Simulation summary

Calculations on RuCp2 adsorbed on chlorinated rutile TiO2(110), with 2.6 terminal Cl and 2.6 bridging Cl per nm² (associative (non-dissociative) adsorption at 0.87 nm⁻²) with r2SCAN+rVV10 (remark: the gap nearly closes, so it's sensitive to the cell and method) yield a shortest bond from adsorbate C to surface Ti of 2.81 Å, a maximum change in Ru–C bond length upon adsorption of -0.022 Å and a largest C-C bond length change upon adsorption of 0.010 Å.